{"compound": "bixbyite-phase Y2O3(111) after hydroxylation, with 3.1 OH/nm² in bridging positions", "system": "surface Y atom (bonded to 5 O, and to O of the adsorbate; 1.5 Å below the adsorbate-free surface's top heavy atom) beside reacted EtOH (split into C2H5O (on Y) and H (on O)), adsorbate coverage of 0.52 per nm²", "method": "r²SCAN+rVV10", "remark": "other products may be lower", "min. Y-O bond distance [Å]": 2.18, "distance from Y to its farthest bonded O neighbor [Å]": 2.49, "d(Y–O_ads) [Å]": 2.19}